DFT results

Calculations on orthorhombic Rb2S2Te (#36) (biaxial ε_∥ = +2%, (001) plane) with DFT (r2SCAN) yield a low-frequency dielectric constant of 9.

With DFT (r2SCAN), we obtain for monoclinic BrCs5F3H (#8) a low-frequency dielectric constant of 10.